formula & system & method & remark & result \\
\hline
product complex for the gas-phase ligand-exchange reaction TiI₄ + Zn(C₂H₅)₂ → Ti(C₂H₅)I₃ + Zn(C₂H₅)I & spin singlet & ωB97X-D3(BJ) & - & entropy change from the isolated reactants at 298 K and 1 bar -178.1 J/(mol K); r(Ti–C) for the extra bond linking the two reactants 2.48 Å; order of the additional titanium-carbon bond between the two reacting species from Mayer analysis 0.29; r(Ti–H) for the extra bond linking the two reactants 2.10 Å; order of the additional titanium-hydrogen bond between the two reacting species from Mayer analysis 0.20; I–Zn bond length for the shorter additional bond between the two reactants 2.68 Å \\
product complex of the gas-phase reaction Hf(N(CH3)2)3Cp + Si(OH)(NH2)3 → Hf(OSi(NH2)3)(N(CH3)2)2Cp + HN(CH3)2 & singlet; second reactant: a molecular model of a silanol on nitride; surface modeled: silicon nitride & ωB97X-D3(BJ) & - & entropy change from the isolated reactants at 298 K and 1 bar -225.8 J/(mol K); sum of Hirshfeld charges on the atoms of the first reactant 0.15 e \\
reactant complex of the gas-phase reaction Ru(cyclo[CHCHCHCHN])(EtCp) + Si(OH)(NH2)3 → Ru(OSi(NH2)3)(EtCp) + cyclo[CHCHCHCHNH] & singlet; second reactant: a molecular model of a silanol on nitride; surface modeled: silicon nitride & ωB97X-D3(BJ) & - & entropy change from the isolated reactants at 298 K and 1 bar -187.0 J/(mol K); sum of Hirshfeld charges on the atoms of the first reactant 0.07 e \\
reactant complex of the gas-phase reaction Al(CH3CH(CH3)O)(CH3)2 + SiH(OSiH3)3 → Al(Si(OSiH3)3)(CH3CH(CH3)O)(CH3) + CH4 & singlet; second reactant: a molecular model of a hydride; surface modeled: silica & ωB97X-D3(BJ) & - & entropy change from the isolated reactants at 298 K and 1 bar -229.7 J/(mol K); r(Al–O) for the extra bond linking the two reactants 1.89 Å; order of the additional aluminum-oxygen bond between the two reacting species from Mayer analysis 0.56; r(O–Si) for the extra bond linking the two reactants 1.91 Å; order of the additional oxygen-silicon bond between the two reacting species from Mayer analysis 0.58; sum of Hirshfeld charges on the atoms of the first reactant 0.05 e \\
intermediate structure in the gas-phase conversion of RhCl(CO)$_2$ and SiH$_4$ into RhH(SiH$_3$)Cl(CO)$_2$ by oxidative addition & singlet, with both the old and the new bonds & ωB97X-D3(BJ) & - & entropy change from the isolated reactants at 298 K and 1 bar -135.8 J/(mol K); sum of Hirshfeld charges on the atoms of the first reactant 0.02 e \\
product-complex minimum on the gas-phase potential energy surface for MoOF$_4$ + SiH(NH$_2$)$_3$ → MoH(O)F$_3$ + SiF(NH$_2$)$_3$ & singlet; second reactant: a molecular model of a hydride on nitride; surface modeled: silicon nitride & ωB97X-D3(BJ) & - & entropy change from the isolated reactants at 298 K and 1 bar -163.9 J/(mol K); r(Mo–N) for the extra bond linking the two reactants 2.44 Å; order of the additional molybdenum-nitrogen bond between the two reacting species from Mayer analysis 0.34; sum of Hirshfeld charges on the atoms of the first reactant -0.26 e \\
reactant complex of the gas-phase reaction Hf(N(CH3)2)3Cp + Si(NH2)4 → Hf(NHSi(NH2)3)(N(CH3)2)3 + CpH & singlet; second reactant: a molecular model of an amino group; surface modeled: silicon nitride & ωB97X-D3(BJ) & - & entropy change from the isolated reactants at 298 K and 1 bar -179.0 J/(mol K); sum of Hirshfeld charges on the atoms of the first reactant 0.02 e \\
intermediate in the insertion reaction TiI₄ + SiH₂ → Ti(SiH₂I)I₃ in the gas phase & spin multiplicity 1, containing both the breaking and the forming bonds & ωB97X-D3(BJ) & - & entropy change from the isolated reactants at 298 K and 1 bar -151.1 J/(mol K); r(Ti–H) for the extra bond linking the two reactants 1.94 Å; order of the additional titanium-hydrogen bond between the two reacting species from Mayer analysis 0.30; sum of Hirshfeld charges on the atoms of the first reactant -0.01 e \\
the reactant complex of the gas-phase ligand exchange Ir(acac)(CO)2 + AlCl3 → IrCl(CO)2 + Al(acac)Cl2 & singlet; acac: acetylacetonate & ωB97X-D3(BJ) & - & entropy change from the isolated reactants at 298 K and 1 bar -167.9 J/(mol K); sum of Hirshfeld charges on the atoms of the first reactant 0.35 e \\
the reactant complex of the gas-phase ligand exchange MoO2Br2 + AlI3 → MoO2BrI + AlBrI2 & singlet & ωB97X-D3(BJ) & - & entropy change from the isolated reactants at 298 K and 1 bar -179.9 J/(mol K); r(O–Al) for the extra bond linking the two reactants 1.86 Å; order of the additional oxygen-aluminum bond between the two reacting species from Mayer analysis 0.64; sum of Hirshfeld charges on the atoms of the first reactant 0.16 e \\
reactant complex of the gas-phase abstraction Ni(acac)2 + OH → Ni(CH3C(O)CHC(CH2)O)(acac) + H2O & quartet; acac: acetylacetonate & ωB97X-D3(BJ) & a ground state's spin is unsure & entropy change from the isolated reactants at 298 K and 1 bar -149.3 J/(mol K) \\
the product complex of the gas-phase ligand exchange RuF5 + AlH(CH3)2 → RuHF4 + Al(CH3)2F & quartet & ωB97X-D3(BJ) (ωB97X-V for some structures) & - & entropy change from the isolated reactants at 298 K and 1 bar -139.5 J/(mol K) \\
intermediate formed when Ga(C$_2$H$_5$)$_3$ undergoes gas-phase ligand exchange with Al(CH$_3$)$_3$ to yield Ga(C$_2$H$_5$)$_2$(CH$_3$) and Al(C$_2$H$_5$)(CH$_3$)$_2$ & singlet, with both the old and the new bonds & ωB97X-D3(BJ) & - & entropy change from the isolated reactants at 298 K and 1 bar -209.4 J/(mol K); r(Ga–Al) for the extra bond linking the two reactants 2.56 Å; order of the additional gallium-aluminum bond between the two reacting species from Mayer analysis 0.21; sum of Hirshfeld charges on the atoms of the first reactant 0.05 e \\
the reactant complex of the gas-phase ligand exchange Ni(CH2CHCH2)Cp + Al(CH3)3 → Ni(CH3)Cp + Al(CH2CHCH2)(CH3)2 & singlet & ωB97X-D3(BJ) & - & entropy change from the isolated reactants at 298 K and 1 bar -180.3 J/(mol K); sum of Hirshfeld charges on the atoms of the first reactant 0.19 e \\
the product complex of the gas-phase abstraction MoO2F2 + SiH3 → MoO2F + SiH3F & doublet & ωB97X-D3(BJ) & - & entropy change from the isolated reactants at 298 K and 1 bar -135.5 J/(mol K); sum of Hirshfeld charges on the atoms of the first reactant -0.28 e; fragment spin population of reactant 1 0.99 \\
the product complex of the gas-phase protolysis IrF6 + HN(CH3)2 → Ir(N(CH3)2)F5 + HF & quartet & ωB97X-D3(BJ) & - & entropy change from the isolated reactants at 298 K and 1 bar -115.4 J/(mol K); sum of Hirshfeld charges on the atoms of the first reactant -0.51 e; fragment spin population of reactant 1 2.09 \\
gas-phase pre-insertion complex of MoO$_2$F$_2$ and SiF$_2$ leading to MoO$_2$(SiF$_3$)F & singlet & ωB97X-D3(BJ) & - & entropy change from the isolated reactants at 298 K and 1 bar -160.0 J/(mol K); r(Mo–F) for the extra bond linking the two reactants 2.37 Å; order of the additional molybdenum-fluorine bond between the two reacting species from Mayer analysis 0.21; r(O–Si) for the extra bond linking the two reactants 2.10 Å; order of the additional oxygen-silicon bond between the two reacting species from Mayer analysis 0.40; sum of Hirshfeld charges on the atoms of the first reactant 0.10 e \\
the product complex of the gas-phase ligand exchange SiHCl3 + Al(CH3)3 → SiHCl2CH3 + Al(CH3)2Cl & singlet & ωB97X-D3(BJ) & - & entropy change from the isolated reactants at 298 K and 1 bar -158.1 J/(mol K); r(Cl–Al) for the extra bond linking the two reactants 2.54 Å; order of the additional chlorine-aluminum bond between the two reacting species from Mayer analysis 0.33; sum of Hirshfeld charges on the atoms of the first reactant -0.03 e \\
reactant complex of the gas-phase reaction MoH2Cp2 + SiH3OH → MoH(OSiH3)Cp2 + H2 & singlet; second reactant: a molecular model of a lone silanol, in its smallest model; surface modeled: silica & ωB97X-D3(BJ) & - & entropy change from the isolated reactants at 298 K and 1 bar -154.5 J/(mol K); sum of Hirshfeld charges on the atoms of the first reactant 0.12 e \\
gas-phase pre-insertion complex of TaI$_5$ and SiH$_2$ leading to Ta(SiH$_2$I)I$_4$ & singlet & ωB97X-D3(BJ) & - & entropy change from the isolated reactants at 298 K and 1 bar -153.3 J/(mol K); r(Ta–H) for the extra bond linking the two reactants 1.94 Å; order of the additional tantalum-hydrogen bond between the two reacting species from Mayer analysis 0.40; sum of Hirshfeld charges on the atoms of the first reactant 0.11 e \\
the reactant complex of the gas-phase ligand exchange Al(CH3)2Cl + AlH3 → AlH(CH3)2 + AlH2Cl & singlet & ωB97X-D3(BJ) & - & entropy change from the isolated reactants at 298 K and 1 bar -157.5 J/(mol K); internuclear distance R(Al–Al) of the extra bond between the two reacting species 2.56 Å; Al-Al Mayer index, additional bond between the reaction partners 0.31; r(C–Al) for the extra bond linking the two reactants 2.13 Å; order of the additional carbon-aluminum bond between the two reacting species from Mayer analysis 0.59; sum of Hirshfeld charges on the atoms of the first reactant 0.04 e \\
pre-reaction complex of the gas-phase ligand exchange PtCl₂(CO)₂ + Al(CH₃)₃ → Pt(CH₃)Cl(CO)₂ + Al(CH₃)₂Cl & spin singlet & ωB97X-D3(BJ) & - & entropy change from the isolated reactants at 298 K and 1 bar -169.6 J/(mol K); sum of Hirshfeld charges on the atoms of the first reactant 0.33 e \\
the reactant complex of the gas-phase reaction MoO2Br2 + SiH(OSiH3)3 → MoO2(Si(OSiH3)3)Br + HBr & singlet; second reactant: a molecular model of a hydride; surface modeled: silica & ωB97X-D3(BJ) & - & entropy change from the isolated reactants at 298 K and 1 bar -190.4 J/(mol K); r(Mo–O) for the extra bond linking the two reactants 2.44 Å; order of the additional molybdenum-oxygen bond between the two reacting species from Mayer analysis 0.17; sum of Hirshfeld charges on the atoms of the first reactant 0.02 e \\
reactant complex of the gas-phase abstraction Ru(C6H6)(chd) + CH3 → Ru(cyclo[CH2CHCHCHCHCH])(C6H6) + CH4 & doublet; chd: 1,3-cyclohexadiene & ωB97X-D3(BJ) & - & entropy change from the isolated reactants at 298 K and 1 bar -106.8 J/(mol K); sum of Hirshfeld charges on the atoms of the first reactant -0.01 e; fragment spin population of reactant 1 0.02 \\
reactant complex of the gas-phase abstraction Cu(iPr-amd) + H → Cu(CH3CH(CH3)NC(CH3)NC(CH3)CH3) + H2 & doublet; iPr-amd: N,N'-diisopropylacetamidinate & ωB97X-D3(BJ) & - & entropy change from the isolated reactants at 298 K and 1 bar -100.7 J/(mol K); r(Cu–H) for the extra bond linking the two reactants 1.51 Å; order of the additional copper-hydrogen bond between the two reacting species from Mayer analysis 0.89; sum of Hirshfeld charges on the atoms of the first reactant 0.23 e; fragment spin population of reactant 1 0.90 \\
pre-reaction complex for the gas-phase abstraction reaction IrCl₃ + SiH₃ → IrCl₂ + SiH₃Cl & 2S + 1 = 4 & ωB97X-D3(BJ) & - & entropy change from the isolated reactants at 298 K and 1 bar -146.0 J/(mol K); r(Ir–Si) for the extra bond linking the two reactants 2.37 Å; order of the additional iridium-silicon bond between the two reacting species from Mayer analysis 0.90; sum of Hirshfeld charges on the atoms of the first reactant -0.12 e; fragment spin population of reactant 1 3.01 \\
reactant-side complex (SiCl(CH$_3$)$_3$ + Si(O)(OSiH$_3$)$_3$ → SiCl(CH$_2$)(CH$_3$)$_2$ + Si(OH)(OSiH$_3$)$_3$, gas phase) & doublet; second reactant: a molecular model of a non-bridging oxygen, which is an Si-O radical; surface modeled: silica & ωB97X-D3(BJ) & - & entropy change from the isolated reactants at 298 K and 1 bar -190.9 J/(mol K); sum of Hirshfeld charges on the atoms of the first reactant 0.13 e; fragment spin population of reactant 1 0.06 \\
product complex of the gas-phase ligand exchange Pt(acac)2 + AlH(CH3)2 → PtH(acac) + Al(acac)(CH3)2 & singlet; acac: acetylacetonate & ωB97X-D3(BJ) & - & entropy change from the isolated reactants at 298 K and 1 bar -165.1 J/(mol K); sum of Hirshfeld charges on the atoms of the first reactant 0.00 e \\
intermediate of the gas-phase ligand exchange WOCl4 + Al(N(CH3)2)3 → WO(N(CH3)2)Cl3 + Al(N(CH3)2)2Cl & singlet, with both the old and the new bonds & ωB97X-D3(BJ) (ωB97X-V for some structures) & - & entropy change from the isolated reactants at 298 K and 1 bar -195.5 J/(mol K) \\
an intermediate of the gas-phase ligand exchange HfI4 + BH3 → HfHI3 + BH2I & singlet, with both the old and the new bonds & ωB97X-D3(BJ) & - & entropy change from the isolated reactants at 298 K and 1 bar -138.0 J/(mol K); r(Hf–B) for the extra bond linking the two reactants 2.41 Å; order of the additional hafnium-boron bond between the two reacting species from Mayer analysis 0.39; r(Hf–H) for the extra bond linking the two reactants 2.14 Å; order of the additional hafnium-hydrogen bond between the two reacting species from Mayer analysis 0.26; sum of Hirshfeld charges on the atoms of the first reactant 0.14 e \\
intermediate formed when MoOCl$_4$ undergoes gas-phase ligand exchange with BH$_3$ to yield MoH(O)Cl$_3$ and BH$_2$Cl & singlet, with both the old and the new bonds & ωB97X-D3(BJ) & - & entropy change from the isolated reactants at 298 K and 1 bar -147.7 J/(mol K); r(Mo–B) for the extra bond linking the two reactants 2.72 Å; order of the additional molybdenum-boron bond between the two reacting species from Mayer analysis 0.22; sum of Hirshfeld charges on the atoms of the first reactant 0.18 e \\
reactant-side complex (gas-phase silylation, InF$_3$ + Si$_2$H$_6$ → In(SiH$_3$)F$_2$ + SiH$_3$F) & singlet & ωB97X-D3(BJ) & - & entropy change from the isolated reactants at 298 K and 1 bar -134.2 J/(mol K); r(In–H) for the extra bond linking the two reactants 2.02 Å; order of the additional indium-hydrogen bond between the two reacting species from Mayer analysis 0.23; sum of Hirshfeld charges on the atoms of the first reactant -0.17 e \\